Ba2CaPbH2 [Cmcm]; PBE; mass density 4.83 g/cm³; E<sub>hull</sub> (compound itself excluded from the hull) 25 meV atom⁻¹; atomisation energy per atom 2.73 eV atom⁻¹
CsCdTl<sub>3</sub> [I-4m2]; r²SCAN; mass density 8.06 g/cm³; E<sub>hull</sub> (compound itself excluded from the hull) 52 meV atom⁻¹; atomisation energy per atom 1.68 eV atom⁻¹; density of states at the Fermi level 0.58 per eV per atom
Li2EuSn [Fm-3m]; r²SCAN; mass density 5.43 g/cm³; atomisation energy per atom 2.71 eV atom⁻¹; density of states at the Fermi level 0.178 per eV per atom
VTcBr6 [P-31m]; r²SCAN+U+rVV10; mass density 4.64 g/cm³